Calculated properties

alpha-gallium oxide hydroxide, for T = 600 K; DFT-r2SCAN; third- to second-order force ratio F3/F2 in percent at classical thermal displacements: 23; 100 × τ_4ph⁻¹/τ_total⁻¹ for heat-carrying modes: 8; percentage contribution of tunneling to thermal conductivity: 11
C10H10LiNO3 (space group C2), electrons; HSE06+SOC; Seebeck coefficient (1e+18 cm⁻³ doping, 900 K): -767 μV/K; Seebeck coefficient (1e+19 cm⁻³ doping, 900 K): -568 μV/K; Seebeck coefficient (1e+20 cm⁻³ doping, 900 K): -369 μV/K; Seebeck coefficient (1e+21 cm⁻³ doping, 900 K): -162 μV/K